Relaxed structures from a DFT study of CH3C(C)CH2 adsorbed on Al/Ru-terminated RuAl(110)

They can include metastable forms and reference structures, such as a clean host or a free molecule. Learned potentials proposed many of the starting structures, and made any amorphous part.

A slab (Al32C4H5Ru32), relaxed in rev-vdW-DF2 with the first 32 atoms held:
73
Lattice="10.3674 0 0 -3.4558 9.7744 0 0 0 25" pbc="T T F"
Ru 0.864 1.222 6
Al 3.456 1.222 6
Ru 6.048 1.222 6
Al 8.639 1.222 6
Al 0 3.665 6
Ru 2.592 3.665 6
Al 5.184 3.665 6
Ru 7.776 3.665 6
Ru -0.864 6.109 6
Al 1.728 6.109 6
Ru 4.32 6.109 6
Al 6.912 6.109 6
Al -1.728 8.553 6
Ru 0.864 8.553 6
Al 3.456 8.553 6
Ru 6.048 8.553 6
Al 0 0 8.116
Ru 2.592 0 8.116
Al 5.184 0 8.116
Ru 7.776 0 8.116
Ru -0.864 2.444 8.116
Al 1.728 2.444 8.116
Ru 4.32 2.444 8.116
Al 6.912 2.444 8.116
Al -1.728 4.887 8.116
Ru 0.864 4.887 8.116
Al 3.456 4.887 8.116
Ru 6.048 4.887 8.116
Ru -2.592 7.331 8.116
Al 0 7.331 8.116
Ru 2.592 7.331 8.116
Al 5.184 7.331 8.116
Ru 0.87 1.216 10.207
Al 3.454 1.221 10.219
Ru 6.04 1.232 10.225
Al 8.647 1.225 10.203
Al 0.001 3.658 10.222
Ru 2.607 3.659 10.227
Al 5.181 3.66 10.236
Ru 7.764 3.679 10.226
Ru -0.858 6.101 10.209
Al 1.728 6.112 10.204
Ru 4.337 6.108 10.216
Al 6.926 6.129 10.151
Al -1.738 8.54 10.228
Ru 0.854 8.551 10.206
Al 3.448 8.552 10.218
Ru 6.038 8.555 10.206
Ru 7.802 0.014 12.298
Al 6.957 2.438 12.297
Ru 9.518 2.394 12.311
Al 1.712 2.454 12.336
Ru 0.872 4.908 12.304
Al 3.431 4.935 12.282
Ru 7.702 7.224 12.299
Al -0.065 7.334 12.349
Ru 2.538 7.337 12.305
Al -3.421 9.714 12.346
Ru -0.867 9.766 12.298
Al 1.749 9.77 12.326
Al -1.676 4.832 12.363
Ru 6.073 4.931 12.42
Al 5.115 7.36 12.354
Ru 4.299 2.414 12.52
C 5.22 3.819 13.677
C 4.71 1.673 14.638
C 4.468 3.085 14.634
H 5.739 1.309 14.697
H 3.068 4.682 15.12
H 3.988 1.049 15.176
C 3.427 3.721 15.519
H 2.563 3.05 15.641
H 3.862 3.903 16.516

A slab (Al32C4H5Ru32), relaxed in rev-vdW-DF2 with the first 32 atoms held:
73
Lattice="10.3674 0 0 -3.4558 9.7744 0 0 0 25" pbc="T T F"
Ru 0.864 1.222 6
Al 3.456 1.222 6
Ru 6.048 1.222 6
Al 8.639 1.222 6
Al 0 3.665 6
Ru 2.592 3.665 6
Al 5.184 3.665 6
Ru 7.776 3.665 6
Ru -0.864 6.109 6
Al 1.728 6.109 6
Ru 4.32 6.109 6
Al 6.912 6.109 6
Al -1.728 8.553 6
Ru 0.864 8.553 6
Al 3.456 8.553 6
Ru 6.048 8.553 6
Al 0 0 8.116
Ru 2.592 0 8.116
Al 5.184 0 8.116
Ru 7.776 0 8.116
Ru -0.864 2.444 8.116
Al 1.728 2.444 8.116
Ru 4.32 2.444 8.116
Al 6.912 2.444 8.116
Al -1.728 4.887 8.116
Ru 0.864 4.887 8.116
Al 3.456 4.887 8.116
Ru 6.048 4.887 8.116
Ru -2.592 7.331 8.116
Al 0 7.331 8.116
Ru 2.592 7.331 8.116
Al 5.184 7.331 8.116
Ru 0.87 1.214 10.229
Al 3.473 1.247 10.16
Ru 6.054 1.217 10.204
Al 8.637 1.224 10.21
Al -0.001 3.667 10.221
Ru 2.585 3.669 10.207
Al 5.182 3.663 10.233
Ru 7.779 3.662 10.205
Ru -0.87 6.12 10.224
Al 1.731 6.106 10.21
Ru 4.314 6.111 10.204
Al 6.895 6.088 10.174
Al -1.73 8.552 10.224
Ru 0.853 8.555 10.222
Al 3.455 8.551 10.22
Ru 6.058 8.551 10.226
Ru 7.775 0.024 12.311
Al 10.333 0.03 12.335
Ru 4.271 2.372 12.303
Ru 9.471 2.442 12.31
Al 6.863 2.469 12.339
Al 3.495 4.85 12.343
Al -1.697 4.871 12.344
Ru 0.884 4.9 12.312
Ru 6.082 4.934 12.304
Al 0.033 7.314 12.321
Ru 2.594 7.301 12.311
Al 5.15 7.35 12.336
Al 1.764 9.741 12.343
Ru 2.607 0.022 12.377
Al 1.685 2.471 12.351
Ru 7.763 7.322 12.388
C -1.803 8.626 13.59
C -1.853 8.519 15.049
H 6.385 8.628 15.194
H 0.054 7.554 15.381
H 0.079 9.312 15.581
C 7.34 8.541 15.716
C -0.529 8.411 15.762
H -0.674 8.281 16.842
H 7.318 8.494 16.805

A slab (Al32C4H5Ru32), relaxed in rev-vdW-DF2 with the first 32 atoms held:
73
Lattice="10.3674 0 0 -3.4558 9.7744 0 0 0 25" pbc="T T F"
Ru 0.864 1.222 6
Al 3.456 1.222 6
Ru 6.048 1.222 6
Al 8.639 1.222 6
Al 0 3.665 6
Ru 2.592 3.665 6
Al 5.184 3.665 6
Ru 7.776 3.665 6
Ru -0.864 6.109 6
Al 1.728 6.109 6
Ru 4.32 6.109 6
Al 6.912 6.109 6
Al -1.728 8.553 6
Ru 0.864 8.553 6
Al 3.456 8.553 6
Ru 6.048 8.553 6
Al 0 0 8.116
Ru 2.592 0 8.116
Al 5.184 0 8.116
Ru 7.776 0 8.116
Ru -0.864 2.444 8.116
Al 1.728 2.444 8.116
Ru 4.32 2.444 8.116
Al 6.912 2.444 8.116
Al -1.728 4.887 8.116
Ru 0.864 4.887 8.116
Al 3.456 4.887 8.116
Ru 6.048 4.887 8.116
Ru -2.592 7.331 8.116
Al 0 7.331 8.116
Ru 2.592 7.331 8.116
Al 5.184 7.331 8.116
Ru 0.842 1.23 10.223
Al 3.433 1.21 10.211
Ru 6.026 1.215 10.201
Al 8.633 1.208 10.235
Al 0.021 3.681 10.205
Ru 2.608 3.666 10.211
Al 5.187 3.702 10.232
Ru 7.791 3.658 10.209
Ru -0.868 6.12 10.201
Al 1.73 6.111 10.227
Ru 4.318 6.119 10.214
Al 6.893 6.087 10.226
Al -1.721 8.561 10.209
Ru 0.865 8.55 10.208
Al 3.451 8.551 10.175
Ru 6.046 8.551 10.228
Al 6.774 2.478 12.205
Al 5.139 0.03 12.338
Ru 4.224 2.469 12.282
Al -1.678 4.863 12.31
Ru 0.883 4.896 12.307
Al 3.462 4.949 12.345
Ru -2.556 7.298 12.282
Al 5.23 7.303 12.345
Ru 2.65 7.416 12.299
Al -3.424 9.72 12.314
Ru -0.875 9.766 12.32
Ru 7.741 0.034 12.444
Al 1.687 2.44 12.35
Ru 9.484 2.421 12.384
Ru 6.084 4.842 12.425
Al 0.042 7.33 12.353
C 8.204 1.492 13.595
C 6.834 3.518 14.182
C 8.15 2.712 14.312
H 6.036 2.992 14.74
H 6.954 4.513 14.653
H -0.559 2.274 15.636
C 8.903 2.894 15.612
H -1.175 3.946 15.749
H 8.255 2.607 16.46

A slab (Al32C4H5Ru32), relaxed in rev-vdW-DF2 with the first 32 atoms held:
73
Lattice="10.3674 0 0 -3.4558 9.7744 0 0 0 25" pbc="T T F"
Ru 0.864 1.222 6
Al 3.456 1.222 6
Ru 6.048 1.222 6
Al 8.639 1.222 6
Al 0 3.665 6
Ru 2.592 3.665 6
Al 5.184 3.665 6
Ru 7.776 3.665 6
Ru -0.864 6.109 6
Al 1.728 6.109 6
Ru 4.32 6.109 6
Al 6.912 6.109 6
Al -1.728 8.553 6
Ru 0.864 8.553 6
Al 3.456 8.553 6
Ru 6.048 8.553 6
Al 0 0 8.116
Ru 2.592 0 8.116
Al 5.184 0 8.116
Ru 7.776 0 8.116
Ru -0.864 2.444 8.116
Al 1.728 2.444 8.116
Ru 4.32 2.444 8.116
Al 6.912 2.444 8.116
Al -1.728 4.887 8.116
Ru 0.864 4.887 8.116
Al 3.456 4.887 8.116
Ru 6.048 4.887 8.116
Ru -2.592 7.331 8.116
Al 0 7.331 8.116
Ru 2.592 7.331 8.116
Al 5.184 7.331 8.116
Ru 0.87 1.217 10.204
Al 3.457 1.223 10.22
Ru 6.044 1.226 10.204
Al 8.641 1.224 10.233
Al -0.018 3.64 10.16
Ru 2.586 3.675 10.222
Al 5.188 3.663 10.21
Ru 7.77 3.671 10.207
Ru -0.854 6.106 10.229
Al 1.728 6.111 10.224
Ru 4.308 6.111 10.224
Al 6.91 6.11 10.221
Ru 0.869 8.544 10.226
Al -1.731 8.554 10.21
Al 3.47 8.575 10.174
Ru 6.052 8.55 10.205
Al 5.154 0.025 12.337
Al 10.328 0.038 12.339
Al 1.772 2.42 12.343
Al 6.96 2.419 12.343
Ru -0.813 2.513 12.303
Ru 4.349 2.452 12.311
Al 3.483 4.862 12.321
Ru 6.043 4.864 12.312
Al 5.209 7.306 12.344
Ru -2.6 7.362 12.31
Al -0.039 7.353 12.336
Ru 4.287 9.725 12.304
Ru -0.886 9.767 12.311
Ru 0.847 4.865 12.375
Al 8.599 4.919 12.351
Ru 2.595 7.344 12.389
C 1.631 6.154 13.591
C 1.708 6.226 15.05
H 0.945 8.216 15.2
H 3.21 4.705 15.382
H 1.543 4.143 15.573
C 1.319 7.333 15.72
C 2.215 4.996 15.76
H 2.289 5.17 16.841
H 1.348 7.363 16.811
